With MACE-MPA-0 (machine-learned potential), we obtain for hexagonal Br1 P1 W1 (P-6m2) (remark: doubtful: it includes the strain energy of another functional's geometry) a formation enthalpy of 0.1 eV per atom.